Calculated properties

When LaGdMoO6 (C222) is calculated with r²SCAN, the crystal density is 6.34 g/cm3, the E_hull (compound itself excluded from the hull) is 9 meV atom⁻¹ and the cohesive energy of the solid is 6.55 eV/atom. We ran r²SCAN on ReCuBa₂O₆ (No. 186) (no spin) and found that its crystal density is 7.38 g/cm3 and its cohesive energy of the solid is 5.50 eV/atom. When Nb4WN3H2 (P-6m2) is calculated with r²SCAN, the crystal density is 9.70 g/cm3, the E_hull (compound itself excluded from the hull) is 117 meV atom⁻¹, the cohesive energy of the solid is 6.04 eV/atom and the DOS(EF) is 0.37 per eV per atom. When MgGd₂Te₄ (No. 164) is calculated with r²SCAN, the crystal density is 5.59 g/cm3, the E_hull (compound itself excluded from the hull) is 47 meV atom⁻¹ and the cohesive energy of the solid is 4.13 eV/atom. We ran r²SCAN on Ni₂USi₂ (No. 129) and found that its crystal density is 9.22 g/cm3, its E_hull (compound itself excluded from the hull) is -102 meV atom⁻¹, its cohesive energy of the solid is 5.52 eV/atom and its DOS(EF) is 0.55 per eV per atom. When AgCsCl₂ (No. 38) is calculated with r²SCAN+rVV10, the crystal density is 4.50 g/cm3 and the cohesive energy of the solid is 3.10 eV/atom. When VFeF₆ (No. 225) is calculated with r²SCAN+U, the crystal density is 3.18 g/cm3. We ran r²SCAN on Zn₂BeLi₃As₃ (No. 44) and found that its crystal density is 4.40 g/cm3, its E_hull (compound itself excluded from the hull) is 26 meV atom⁻¹ and its cohesive energy of the solid is 2.82 eV/atom. We ran r²SCAN+D4 on Al₅Bi₂Se₈Br₅ (No. 156) and found that its crystal density is 4.63 g/cm3 and its E_hull (compound itself excluded from the hull) is 31 meV atom⁻¹. When LiMgPtSn (F-43m) is calculated with r²SCAN, the crystal density is 8.59 g/cm3, the cohesive energy of the solid is 3.77 eV/atom and the DOS(EF) is 0.26 per eV per atom. When Au₄LiRb (No. 65) is calculated with r²SCAN, the crystal density is 11.37 g/cm3 and the DOS(EF) is 0.243 per eV per atom. We ran r²SCAN+rVV10 on K2TeOF4 (Cmcm) and found that its crystal density is 3.68 g/cm3, its E_hull (compound itself excluded from the hull) is 10 meV atom⁻¹ and its cohesive energy of the solid is 3.83 eV/atom.